1. a layer of atomic H on the Mo(111) surface, 9.7 H atoms/nm²: r2SCAN+rVV10 on rescaled rev-vdW-DF2 geometries (remark: the same calculation in rev-vdW-DF2 missed its lab check on pure metals) mean E_ads per H vs. ½ H2(g), negative = exothermic -0.65 eV
2. a layer of atomic H on the Ni/Si-terminated NiSi(010) surface, axes b < a < c, 10.4 H atoms/nm²: BEEF-vdW on rescaled rev-vdW-DF2 geometries (remark: the same calculation in rev-vdW-DF2 missed its lab check on pure metals) mean E_ads per H vs. ½ H2(g), negative = exothermic -0.25 eV